DFT results

TlV5S8 (space group Cm, No. 8)
functional: r2SCAN and HSE06
remark: signs depend on the cell's orientation
piezoelectric matrix element e31 (stress-charge form): 0.11 C m⁻²
piezoelectric matrix element e32 (stress-charge form): 0.02 C m⁻²
piezoelectric matrix element e33 (stress-charge form): -0.10 C m⁻²
piezoelectric matrix element e35 (stress-charge form): -0.13 C m⁻²

CdSnAsP (space group Cc, No. 9)
functional: r2SCAN+rVV10 and r2SCAN
remark: signs depend on the cell's orientation
piezoelectric matrix element e31 (stress-charge form): 0.03 C m⁻²
piezoelectric matrix element e32 (stress-charge form): -0.01 C m⁻²
piezoelectric matrix element e33 (stress-charge form): 0.01 C m⁻²
piezoelectric matrix element e35 (stress-charge form): 0.01 C m⁻²

As2P (space group Cm, No. 8)
functional: r2SCAN+rVV10 and r2SCAN
remark: signs depend on the cell's orientation
piezoelectric matrix element e11 (stress-charge form): -0.09 C m⁻²
piezoelectric matrix element e12 (stress-charge form): 0.03 C m⁻²
piezoelectric matrix element e13 (stress-charge form): 0.01 C m⁻²
piezoelectric matrix element e15 (stress-charge form): 0.03 C m⁻²
piezoelectric matrix element e24 (stress-charge form): 0.00 C m⁻²
piezoelectric matrix element e26 (stress-charge form): -0.04 C m⁻²

Mg3ZnO4 (space group Cm)
functional: DFT-r2SCAN
remark: signs depend on the cell's orientation
piezoelectric matrix element e31 (stress-charge form): -0.87 C m⁻²
piezoelectric matrix element e32 (stress-charge form): 0.34 C m⁻²
piezoelectric matrix element e33 (stress-charge form): 0.36 C m⁻²
piezoelectric matrix element e35 (stress-charge form): -0.30 C m⁻²